With r²SCAN+rVV10, we obtain for Ti13Se8S18 (P-3m1) a formation energy of -1.4 eV/atom.